formula & space group & case & method & remark & result \\
\hline
m-hafnium(IV) oxide & - & F_O–V_Hf pair, -3 charge state, on the oxygen site with 3 hafnium neighbors between 2.04 and 2.14 Å & r²SCAN & such values missed their lab check & initial-state shift in O 1s core-electron binding energy (ΔCEBE) from its perfect-crystal value, for a single atom 2.3 Å from the defect center -1.14 eV; O 1s binding energy shift from the defect-free crystal in the initial-state approximation, for one atom 2.4 Å from the defect centre (lower value of 2 site types at this distance) -1.44 eV; initial-state ΔEB(O 1s) w.r.t. perfect crystal (one atom at r = 2.4 Å from defect center, higher-valued of 2 site types at this r) -1.32 eV; initial-state shift in O 1s core-electron binding energy (ΔCEBE) from its perfect-crystal value, for a single atom 2.8 Å from the defect center -1.37 eV; initial-state shift in O 1s core-electron binding energy (ΔCEBE) from its perfect-crystal value, for a single atom 3.0 Å from the defect center -1.31 eV; initial-state shift in O 1s core-electron binding energy (ΔCEBE) from its perfect-crystal value, for a single atom 3.1 Å from the defect center -0.44 eV \\
gas-phase dissociative ionization e⁻ + Ti(OiPr) → Ti⁺ + OiPr + 2 e⁻ & - & - & CCSD(T)//ωB97X-D3(BJ) & not checked against measurements; a ground state's spin is unsure & thermodynamic threshold energy at 0 K 11.09 eV \\
hexagonal zinc monoxide (ZnO) & P63mc & Cu interstitial at the (10-10) IDB* inversion domain boundary, charge state +1 & PBEsol on r²SCAN geometries & not checked against measurements & minimum segregation energy over the fault sites (E_seg < 0 when bound) -0.823 eV \\
amorphous phase of InGaZnO4 (270 K/ps quench) & - & O atom (bonded to 3 In and 1 Zn; 3.74 Å from the defect) at interstitial H (charge -1; as a hydroxyl; nearest metals In at 2.7 Å, In at 2.8 Å, Ga at 3.2 Å, In at 3.5 Å and Zn at 3.5 Å) & r²SCAN & not checked against measurements; a learned potential made the glass; it may ionize in a larger cell; metals trap two of the electrons, and in HSE06 such forms are almost never as stable as charge +1; without the cell's charged background, about 0.2 eV higher per unit of positive charge; with the core hole its sign may differ & ΔEB(O 1s, initial state) with respect to the pristine-film O average 0.43 eV; initial-state O 1s core-level binding energy shift relative to the same atom in the defect-free structure -0.22 eV \\